{"compound": "chalcopyrite As2MgSn", "system": "temperature: 900, bands: hse06, carriers: electrons, doping: 19", "method": "strained cells' levels (r²SCAN, without spin-orbit coupling)", "CBM deformation potential E_def [eV]": 4.3}
{"compound": "kawazulite (Bi2SeTe2)", "system": "temperature: 600, bands: hse06, carriers: electrons, doping: 19", "method": "strained cells' levels (r²SCAN, without spin-orbit coupling)", "CBM deformation potential E_def [eV]": 4.5}